Computed values

Compound; System; Functional; Remark; Electron affinity [eV]
Hf2ZrS2Se4; nanosheet, +2.25% in-plane uniaxial strain perpendicular to the shortest lattice vector; optB86b-vdW; -; 5.11
MoSeTe; nanosheet; revPBE; doubtful; 4.19